{"formula": "(HF)2(H2S)(NH2F)(HOCl) system", "xc": "B3LYP-D3(BJ)", "maximum stretching of any hydrogen–fluorine bond [pm]": 9.41}